Simulation summary

Task: estimate the RPBE//rev-vdW-DF2 result for the reaction Ru(acac)* + H* → Ru* + Hacac* on Ru(10-11) (Hacac: acetylacetone (enol), acac: acetylacetonate) (remark: close to its periodic image, so may depend on the cell's size; the saddle is only one stage's, and another may be higher; DFT didn't follow the whole path).
Answer: E_act vs. separately adsorbed reactants 1.72 eV

Q: What does optB88-vdW//rev-vdW-DF2 give for the reaction CHC* + O* → C2* + OH* on the Rh(111) surface (remark: the same calculation in rev-vdW-DF2 missed its lab check)?
A: The E_act vs. separately adsorbed reactants is 1.72 eV.